DFT results

VMoPd$_{8}$ intermetallic (P4/m) by GGA-PBEsol (remark: without LO-TO splitting) -> ω$_{max}$(Γ) 221 cm-1
ZrCo$_{2}$ intermetallic (Fd$\bar{3}$m) by GGA-PBEsol (remark: without LO-TO splitting) -> ω$_{max}$(Γ) 313 cm-1
C$_{14}$H$_{12}$N$_{2}$O$_{4}$ (P$\bar{1}$), under an applied pressure of 3 GPa by r²SCAN+D3(BJ) (remark: without LO-TO splitting) -> ω$_{max}$(Γ) 3264 cm-1
YZrPt2 (P4/mmm) by GGA-PBEsol (remark: without LO-TO splitting) -> ω$_{max}$(Γ) 214 cm-1